First-principles data

1. yttrium beryllium silicide (YBeSi) [P63/mmc]: r²SCAN net moment 0.0 μB per atom
2. potassium barium bismuth oxide (KBaBi2O6) [Fm-3m]: r²SCAN shear modulus 77 GPa, Young's modulus 192 GPa